Formula & Case & Functional & Length of the Ru-C bond to the dissociating ligand before dissociation [Å] & Total WMBO to the leaving ligand & Relaxed force constant of the breaking bond [N/m] & Bader charge of the leaving ligand in the reactant [e] & D$_{e}$ (frozen fragment geometries) [kJ/mol] \\
\hline
the gas-phase reaction Ru(cod)(CO)3 → Ru(cod)(CO)2 + CO & cod: 1,5-cyclooctadiene & PBE0-D3(BJ) & 1.922 & 0.82 & 249 & -0.20 & 190 \\
the gas-phase reaction RuCpMe(CO)2 → RuCp(CO)2 + Me & - & PBE0-D3(BJ) & 2.134 & 0.71 & 196 & -0.22 & 277 \\